Formula, Space group, Case, Functional, Result
ordered Mn2Ga0.5Al0.5B2, "C2/m, #12", +1.5% biaxial strain parallel to (010), LDA, net magnetic moment μ 0.13 μB/atom
ordered HfS1.25Se0.5Te0.25, "Cm, #8", -, PBE, volume per atom 25.2 Å³/atom